First-principles data

| formula | case | method | remark | Ir 4f7/2 core-level binding energy relative to E_F (calibrated against one experimental peak) [eV] | Ir 4f7/2 CLS relative to the substrate component [eV] |
|---|---|---|---|---|---|
| clean (111) surface of iridium | surface Ir atom (bonded to 9 Ir, and to C of the adsorbate; 0.1 Å above the adsorbate-free surface's top heavy atom; one of 2 alike) beside reacted InMe3 (split into CH3In (on Ir) and 2 × CH3 (on Ir)), coverage 0.98 per nm² | PBEsol ΔSCF on r²SCAN+rVV10 geometries | its lab check passed, but had no case like this; other products may be lower | 60.50 | -0.31 |